compound; symmetry; system; method; calculated band gap [eV]
triclinic BaCdAs₂O₇; P1̄; +1.5% biaxial strain in the (001) plane; PBE; 2.62
ZrCoBi; F-43m; +1.5% uniaxial strain along [110], other dimensions held; GW (G₀W₀@PBE); 1.16